- AlCo₂Si [Fm-3m, #225]: LDA density of states within about 0.2 eV of the Fermi level 0.605 states/eV per atom, mean Fermi velocity 3.424 10⁵ m/s, spin polarisation near the Fermi level 0.96 %, largest spin moment on one atom 0.452 μB
- Hf3Ru4Fe [P4/mmm]: PBEsol+DMFT largest lasting moment of a d shell in the paramagnet 2.930 μB, largest instantaneous moment of a d shell 3.090 μB
- Au₃Ni [P4/mmm, #123], (110) slab, 8.2 Å film: PBEsol mean distance to the nearest neighbour 2.638 Å, distance between the film's outermost nuclei 6.128 Å, shortest distance between two atoms 2.533 Å
- Nb₂Li₆PO₆ [P1, #1], far pair: BEEF-vdW (remark: doubtful) theoretical widest gap near the Fermi level 0.999 eV
- Cu₃Au₂ [R-3m, #166], neutral gold-site vacancy (V_Au), 35-atom cell: r2SCAN+SOC density of states within about 0.4 eV of the Fermi level 0.281 states/eV per atom
- Fe2CoGe [P4/mmm], neutral Fe vacancy, 32-atom cell: PBEsol mean outward shift of the defect site's first shell of neighbours -0.033 Å, largest shift of a host atom 0.072 Å
- HgCd₅MgTe₇ [P1, #1], neutral antisite magnesium on the cadmium sublattice (Mg_Cd) (site 2 of 5), 28-atom cell: HSE06 mean outward shift of the defect site's first shell of neighbours -0.036 Å, largest shift of a host atom 0.041 Å
- ZnCd₃MgTe₅ [Cm, #8], neutral antisite zinc on the tellurium sublattice (Zn_Te) (next to 3 Cd and 1 Zn), 30-atom cell, from the pure elements: WC (remark: doubtful: it includes the strain energy of another functional's geometry) formation energy 3.13 eV